Simulation summary

When a magnesium substitutional on silicon neighboring a magnesium substitutional on silicon (Mg_Si–Mg_Si) in 4H-carborundum (polytype: 4H, charge: -1, symmetry: C1 (almost Cs)) is calculated with r²SCAN (remark: the ground state's spin is unsure), the ⟨d(Mg–C)⟩ over 4 C neighbors of the defect Mg is 2.087 Å and the total spin magnetic moment is 3 μB.